{"formula": "HfPtAu7", "sg": "Imm2", "xc": "LDA", "theoretical E_gap [eV]": 0.00}
{"formula": "Cr7Si", "sg": "Pm-3", "xc": "LDA", "ν (Hill average)": 0.307, "longitudinal sound velocity v_l (polycrystalline) [km s⁻¹]": 7.816, "speed of sound (shear waves, polycrystal) [km s⁻¹]": 4.127, "θ_D^el [K]": 618.5}
{"formula": "W2Se3Te", "sg": "R3m", "xc": "r2SCAN+rVV10", "m_h* (harmonic average over directions) [m₀]": 0.971, "shear modulus (VRH average) [GPa]": 34.55, "Hill-averaged Young's modulus [GPa]": 83.72, "stiffness matrix element C11 [GPa]": 186.2, "stiffness matrix element C12 [GPa]": 37.23}
{"formula": "Co4SSe2Te", "sg": "C222", "xc": "PBEsol", "DOS within ~0.4 eV of E_F [states/eV per atom]": 0.832}
{"formula": "NbFeAs", "sg": "P-62m", "xc": "HISS", "remark": "not the ground state", "DOS within ~0.2 eV of E_F [states/eV per atom]": 0.365, "DOS spin polarization near E_F [%]": 16.45, "largest on-site spin moment [μ_B]": 2.648}
{"formula": "C6H6O7", "sg": "P212121", "case": "at 1.5 GPa", "xc": "GW (G0W0 from r2SCAN)", "theoretical E_gap [eV]": 7.89}
{"formula": "AgCuIn", "sg": "P-6m2", "xc": "PET-MAD-S 1.6 (machine-learned potential)", "mean atomic volume [Å3/atom]": 17.1}
{"formula": "CaRhC", "sg": "P42/mmc", "xc": "PBEsol", "DOS within ~0.2 eV of E_F [states/eV per atom]": 0.489}
{"formula": "diplatinum silicide", "sg": "Fm-3m", "experiment": "Pt2Si (I4/mmm): formation enthalpy -213 kJ/mol (298 K)", "xc": "HSE06", "formation energy from the elements [eV atom⁻¹]": -0.85}
{"formula": "CsCrP2S7", "sg": "C2", "xc": "PBEsol", "B_0 [GPa]": 15}
{"formula": "Rb2Au6SnGe", "sg": "R3m", "xc": "r2SCAN-L", "remark": "doubtful: it includes the strain energy of another functional's geometry", "formation energy from the elements [eV atom⁻¹]": -0.27}
{"formula": "Pb3ZnS2Te2", "sg": "P3m1", "xc": "SevenNet-0 (machine-learned potential)", "mean atomic volume [Å3/atom]": 36.5}
{"formula": "Ag2Al", "sg": "Cmmm", "xc": "PBEsol", "DOS within ~0.2 eV of E_F [states/eV per atom]": 0.260}
{"formula": "PtMoSe3Te", "sg": "Pm", "xc": "r²SCAN", "theoretical E_gap [eV]": 0.00}
{"formula": "MnNi3Se2S2", "sg": "Cmm2", "xc": "SevenNet-l3i5 (machine-learned potential)", "shear modulus (VRH average) [GPa]": 12.66, "Hill-averaged Young's modulus [GPa]": 33.54, "ν (Hill average)": 0.325, "longitudinal sound velocity v_l (polycrystalline) [km s⁻¹]": 3.024, "speed of sound (shear waves, polycrystal) [km s⁻¹]": 1.541, "θ_D^el [K]": 197.5}
{"formula": "GaAl3P4", "sg": "Pmm2", "case": "(100)-plane biaxial strain: +1.5%, cell clamped out of plane", "xc": "DD-RSH-CAM", "theoretical direct gap E_g,dir [eV]": 2.334}